| formula | symmetry | case | theory | computed minimum direct energy gap [eV] |
|---|---|---|---|---|
| AgBrIK | R3m | at 1 GPa | HSE06@PBE | 3.376 |